First-principles data

Calculations on platinum replacing silver (Pt_Ag) in rhombohedral Ba4Ag2Ga (R-3m) (1/8 substitution) with r2SCAN+SOC (remark: doubtful: it includes the strain energy of another functional's geometry) yield a substitution energy of -1.07 eV.
Calculations on molybdenum replacing magnesium (Mo_Mg) in spinel magnesium orthosilicate (1/16 substitution) with MS1 (remark: doubtful: it includes the strain energy of another functional's geometry) yield a substitution energy of 5.17 eV.